## H interstitial in low-density amorphous InGaZnO₄ (5.53 g/cm³), 168-atom model no. 2, EF = E_CBM, chemical potential from ½H₂
hybrid DFT (HSE06) results
remark: a learned potential made the glass; the activation energy is too high, to judge by measurements
sum of the lowest formation energy and the long-range migration barrier, charge +1: 0.42 eV

## Mo(C6H6)2 adsorbed on amorphous SiO2 with 4.1 F per nm², coverage 0.69 per nm², intact
r2SCAN+rVV10 results
remark: one small patch, and a learned potential made the glass; the surface is metastable, as it has a lower form
deformation energy of the substrate: 0.07 eV
energy cost of distorting the adsorbate from its free geometry to its adsorbed geometry: 0.02 eV
adsorbate-surface interaction energy relative to the deformed fragments: -0.73 eV
nonlocal correlation contribution to the adsorption energy (dispersion): -0.57 eV